Ti$_{4}$SnTe$_{8}$ [R$\bar{3}$m], neutral N$_{\mathrm{i}}$ defect, 26-atom supercell, referenced to the pure elements; GGA-PBEsol (remark: doubtful); energy of formation -0.50 eV
Cd2Hg3Te5 [Cm], neutral Cd-on-Hg antisite (site 2 of 2), 30-atom cell, from the pure elements; HSE (remark: doubtful: it includes the strain energy of another functional's geometry); energy of formation -0.64 eV
Ga$_{2}$Al$_{5}$Sb$_{7}$ [R3m], neutral v$_{\mathrm{Al}}$ defect (site 4 of 5), 42-atom supercell, referenced to the pure elements; HSE (remark: doubtful: it includes the strain energy of another functional's geometry); energy of formation 3.36 eV
Rb$_{2}$Na$_{3}$Br$_{5}$ [C2/m], neutral v$_{\mathrm{Rb}}$ defect, 30-atom supercell, referenced to the pure elements; PBEsol+D3(BJ) (remark: doubtful: it includes the strain energy of another functional's geometry); energy of formation 5.37 eV
MgScNO [P4/mmm], neutral v$_{\mathrm{N}}$ defect, 32-atom supercell, referenced to the pure elements; rVV10 (remark: doubtful: it includes the strain energy of another functional's geometry); energy of formation 4.35 eV
Zr$_{2}$TiS$_{6}$ [P$\bar{3}$m1], neutral Cu$_{\mathrm{i}}$ defect, 36-atom supercell, referenced to the pure elements; HSE06+D3(BJ) (remark: doubtful: it includes the strain energy of another functional's geometry); energy of formation 0.04 eV
Ti$_{3}$Bi [C2], neutral v$_{\mathrm{Bi}}$ defect, supercell size: 32 atoms, chemical potential limit: Ti-rich; PET-OMAD-S (machine-learned potential); energy of formation 1.92 eV
Y$_{4}$ZnGa$_{3}$ [Pmm2], neutral Zn$_{\mathrm{Y}}$ defect (next to 6 Ga and 1 Zn), 32-atom supercell, referenced to the pure elements; r2SCAN+D3(BJ)-ATM; energy of formation 2.14 eV
Zr8C3N4 [C2/m], neutral C vacancy (site 2 of 2), 30-atom cell, from the pure elements; HSE (remark: doubtful: it includes the strain energy of another functional's geometry); energy of formation 1.67 eV
Zr$_{2}$PdZn$_{2}$ [P4/mbm], neutral Zn$_{\mathrm{Pd}}$ defect, 30-atom supercell, referenced to the pure elements; HSE (remark: doubtful: it includes the strain energy of another functional's geometry); energy of formation 0.85 eV
Ti$_{3}$SiO$_{8}$ [Cm], neutral Ti$_{\mathrm{i}}$ defect, 36-atom supercell, referenced to the pure elements; HSE (remark: doubtful: it includes the strain energy of another functional's geometry); energy of formation -0.24 eV
Ba$_{2}$MgAg$_{7}$ [P$\bar{4}$m2], neutral Mg$_{\mathrm{Ag}}$ defect (site 4 of 5), 30-atom supercell, referenced to the pure elements; MACE-MPA-0 (machine-learned potential); energy of formation -0.05 eV
PdAu$_{6}$Cu [P4/mmm], neutral Cu$_{\mathrm{i}}$ defect, 32-atom supercell, referenced to the pure elements; r2SCAN+rVV10; energy of formation 2.27 eV
Rh$_{3}$Bi$_{2}$S$_{2}$ [I2$_{1}$3], neutral Bi$_{\mathrm{i}}$ defect, 28-atom supercell, referenced to the pure elements; HSE (remark: doubtful: it includes the strain energy of another functional's geometry); energy of formation 2.52 eV
G-phase Ti$_{6}$Ni$_{7}$Al$_{16}$, neutral v$_{\mathrm{Al}}$ defect (12-fold site), 29-atom supercell, referenced to the pure elements; r²SCAN; energy of formation 2.51 eV
Ga$_{6}$Al$_{2}$AsSb$_{7}$ [P3m1], neutral Ga$_{\mathrm{Al}}$ defect (site 1 of 2), 48-atom supercell, referenced to the pure elements; SG4 (remark: doubtful: it includes the strain energy of another functional's geometry); energy of formation -0.07 eV
Hf$_{3}$ZrMn$_{2}$ [P4/mmm], neutral v$_{\mathrm{Hf}}$ defect (14-fold site), 24-atom supercell, referenced to the pure elements; MACE-MPA-0 (machine-learned potential); energy of formation 3.73 eV
Ca$_{2}$PtGe$_{2}$ [C2/m], neutral Ge$_{\mathrm{Pt}}$ defect, 30-atom supercell, referenced to the pure elements; BEEF-vdW (remark: doubtful: it includes the strain energy of another functional's geometry); energy of formation 1.64 eV
In$_{7}$As$_{5}$Sb$_{2}$ [Immm], neutral v$_{\mathrm{As}}$ defect (site 1 of 3), 28-atom supercell, referenced to the pure elements; vdW-DF2 (remark: doubtful: it includes the strain energy of another functional's geometry); energy of formation -0.08 eV
ScRhIn$_{5}$ [P4/mmm], neutral v$_{\mathrm{Rh}}$ defect, 28-atom supercell, referenced to the pure elements; rMS-RPBEl (remark: doubtful: it includes the strain energy of another functional's geometry); energy of formation 1.61 eV
ScAl$_{5}$N$_{6}$ [P3m1], neutral N$_{\mathrm{i}}$ defect, 48-atom supercell, referenced to the pure elements; GGA-PBEsol; energy of formation 3.32 eV
W$_{2}$Se$_{3}$Te [P$\bar{6}$m2], neutral v$_{\mathrm{W}}$ defect (site 3 of 3), 36-atom supercell, referenced to the pure elements; LDA (remark: doubtful: it includes the strain energy of another functional's geometry); energy of formation 4.99 eV
Lu$_{2}$GeSiO$_{7}$ [Cm], neutral Cu$_{\mathrm{i}}$ defect, 33-atom supercell, referenced to the pure elements; r²SCAN; energy of formation 3.93 eV
SnGe$_{11}$ [R3], neutral v$_{\mathrm{Ge}}$ defect (site 4 of 7), supercell size: 48 atoms, chemical potential limit: Sn-rich; r²SCAN; energy of formation 2.57 eV
Ta$_{2}$Ru$_{3}$Si$_{2}$ [R3m], neutral v$_{\mathrm{Si}}$ defect (11-fold site), 28-atom supercell, referenced to the pure elements; TPSS (remark: doubtful: it includes the strain energy of another functional's geometry); energy of formation 5.17 eV
HfTiIr$_{2}$Co$_{2}$Zn$_{2}$ [P$\bar{4}$m2], neutral v$_{\mathrm{Ir}}$ defect, 32-atom supercell, referenced to the pure elements; GGA-PBEsol; energy of formation 2.01 eV
Mg$_{3}$Zr [P4/mmm], neutral H$_{\mathrm{i}}$ defect, supercell size: 32 atoms, chemical potential limit: Zr-rich; GGA-PBEsol; energy of formation -0.83 eV
Li2InGaTe4 [I-4], neutral Ga-on-Li antisite (site 2 of 2), 40-atom cell, from the pure elements; vdW-DF2 (remark: doubtful: it includes the strain energy of another functional's geometry); energy of formation 2.39 eV
Ru$_{2}$O$_{5}$ [C2/m], neutral v$_{\mathrm{Ru}}$ defect, supercell size: 28 atoms, chemical potential limit: O-rich; MACE-MPA-0 (machine-learned potential); energy of formation 0.31 eV
Co$_{6}$GaAl$_{5}$ [Cmmm], neutral v$_{\mathrm{Co}}$ defect (next to 6 Al and 2 Ga), 36-atom supercell, referenced to the pure elements; r2SCAN-L (remark: doubtful: it includes the strain energy of another functional's geometry); energy of formation 0.94 eV
TaRh$_{2}$Ni [P4/mmm], neutral Rh$_{\mathrm{Ta}}$ defect, 32-atom supercell, referenced to the pure elements; MACE-MPA-0 (machine-learned potential); energy of formation 2.85 eV
Cd$_{4}$Hg$_{2}$Se$_{3}$Te$_{3}$ [Pm], neutral v$_{\mathrm{Hg}}$ defect (site 2 of 2), 24-atom supercell, referenced to the pure elements; LDA (remark: doubtful: it includes the strain energy of another functional's geometry); energy of formation 2.13 eV